Cs2KMoCl6 in Fm-3m / MACE-MPA-0+D3(BJ) (machine-learned potential) / heat of formation: -1.79 eV atom⁻¹
monoclinic AuBiO2 in P21/m / SevenNet-0 (machine-learned potential) / heat of formation: -0.82 eV atom⁻¹
trigonal Cs2Br2ClF3 in P3m1 / SevenNet-l3i5+D3(BJ) (machine-learned potential) (remark: doubtful: it relaxed to a cell whose proportions differ from the given one's by over 8%) / heat of formation: -1.72 eV atom⁻¹
rhombohedral SbAt3 in R-3, sheet, 1 monolayer / r2SCAN+D3(BJ) / heat of formation: -0.45 eV atom⁻¹
monoclinic Rb2CaZn2Se4 in C2/m / r2SCAN / heat of formation: -1.39 eV atom⁻¹
SrGaAlSe4 in P4/nbm / r2SCAN+rVV10 / heat of formation: -1.35 eV atom⁻¹
orthorhombic CaSn2S5 in Pmmn / HSE06+D3(BJ) (remark: doubtful: it includes the strain energy of another functional's geometry) / heat of formation: -0.97 eV atom⁻¹
trigonal SrRuOsO6 in P312 / mBEEF (remark: doubtful: it includes the strain energy of another functional's geometry) / heat of formation: -1.63 eV atom⁻¹
hexagonal Ti6Bi2P in P-62m / AM05 (remark: doubtful: it includes the strain energy of another functional's geometry) / heat of formation: -0.54 eV atom⁻¹
Ni2AgIn in P-3m1 / HSE06 (remark: doubtful: it includes the strain energy of another functional's geometry) / heat of formation: 0.11 eV atom⁻¹
monoclinic Sr2SbSnP in P21/m / r2SCAN / heat of formation: -0.94 eV atom⁻¹
TiNi2 in P63/mmc / r2SCAN+rVV10 / heat of formation: -0.34 eV atom⁻¹
Mg2Ir3Sb in P-3m1 / MS0 (remark: doubtful: it includes the strain energy of another functional's geometry) / heat of formation: -0.29 eV atom⁻¹
monoclinic Li4Si2SeS5 in Cm / PET-OMAD-S (machine-learned potential) / heat of formation: -1.04 eV atom⁻¹
tetragonal TaMo3Ru10Co2 in I4/mmm / BEEF-vdW (remark: doubtful: it includes the strain energy of another functional's geometry) / heat of formation: -0.04 eV atom⁻¹
monoclinic HfPtSe2Te2 in Cm, sheet, 1 monolayer / r2SCAN+D3(BJ) / heat of formation: -0.71 eV atom⁻¹
tetragonal BaCuSe2 in P4/nmm / HSE06 (remark: doubtful: it includes the strain energy of another functional's geometry) / heat of formation: -1.24 eV atom⁻¹
monoclinic VFe2Pt2 in C2/m / r2SCAN (remark: doubtful: it includes the strain energy of another functional's geometry) / heat of formation: -0.35 eV atom⁻¹
monoclinic NbW3Co3NiGe4 in Pm / LDA (remark: doubtful: it includes the strain energy of another functional's geometry) / heat of formation: -0.21 eV atom⁻¹
hexagonal Ga4SbP3 in P63mc / vdW-DF2 / heat of formation: -0.29 eV atom⁻¹
SrAuBi in P-6m2 / r2SCAN / heat of formation: -0.80 eV atom⁻¹
trigonal SrCoAsO6 in P312 / r2SCAN+rVV10 / heat of formation: -1.74 eV atom⁻¹
monoclinic SrHg2InBi in C2/m / PBEsol / heat of formation: -0.38 eV atom⁻¹
LaYSiO5 in Pc / r2SCAN / heat of formation: -3.61 eV atom⁻¹